formula  symmetry  system  functional  remark  specific surface energy [J m-2]  measured
NbKTeO6  P41  (120) surface plane  r2SCAN  perhaps lowered by a distortion  1.01  -
Na2S·5H2O  Cmcm  (201) surface plane  r2SCAN+rVV10  perhaps lowered by a distortion  0.49  -
Ga5Ti8C4  P-6m2  (0001) surface plane  r2SCAN  -  1.06  -
IrPr3Te4  Cc  (13-1) surface plane  r2SCAN+rVV10  -  0.83  -
InBaGe4N7  P63mc  (10-12) surface plane  r2SCAN  may be polar  1.79  -
Cd3SiO5  P4/nmm  (100) surface  r2SCAN  -  1.05  -
TiZnN2  Pna21  (110) surface plane  r2SCAN+rVV10  -  1.88  -
AlPa2TaN6  P21/c  (100) surface  r2SCAN  -  1.64  -
Y3LaSe4  P63/mmc  (10-16) surface plane  r2SCAN+rVV10  perhaps lowered by a distortion  0.94  -
In3AsSe3  Pmm2  (122) surface plane  r2SCAN+rVV10  -  0.61  -
Al2Nb3C  P4132  (110) surface plane  r2SCAN  -  2.38  -
NbAs  I41md  (112) surface plane  r2SCAN+rVV10  -  2.19  -
Nb4Fe5Ni2Si  C2/m  (001) surface  r2SCAN  -  2.41  -
NiZrEr  Pnma  (001) surface plane, NSP calculation  r2SCAN+rVV10  -  1.76  -
Nb2SrSe4  P212121  (110) surface plane  r2SCAN  -  0.76  -
AlGaCa2O5  Ima2  (010) surface plane  r2SCAN  -  1.49  -
SrBaC3  Cm  (010) surface plane  r2SCAN+rVV10  -  1.28  -
K6Bi2O  R-3  (01-11) surface  r2SCAN+rVV10  -  0.34  -
Ir15La16TlO48  P-1  (100) surface plane  r2SCAN  -  1.25  -
Pd5Cu2Ga  Pbam  (041) surface  r2SCAN  -  1.51  -
Ti9Hf3Na4N16  Pm  (115) surface plane  r2SCAN  -  1.19  -
Ta3C2  R3m  (01-12) surface  r2SCAN  -  3.02  -
TlIrSm4  F-43m  (100) surface plane  r2SCAN  -  1.12  -
KTiO4H3  R-3c  (0001) surface plane  r2SCAN  -  0.27  -
LiTa3N4  P-3m1  (10-14) surface  r2SCAN  -  1.33  -
TaIrB3  Cmcm  (101) surface  r2SCAN  -  1.81  -
CuZrGe2  P4/nmm  (111) surface plane  r2SCAN  -  1.48  -
W2PtN3  P-6m2  (20-21) surface plane  r2SCAN  -  2.52  -
baddeleyite-type TiO2  P21/c  (110) surface plane  r2SCAN  -  1.16  TiO2 (rutile, P42/mnm): mean surface energy = 2.2 J/m² (calorimetry)
zinc-blende BP  F-43m  (311) surface  r2SCAN  may be polar  2.20  -
Re4V3N5  P-6m2  (10-10) surface plane  r2SCAN  -  3.17  -
Mn23B2C4  Imm2  (121) surface plane  r2SCAN  -  1.86  -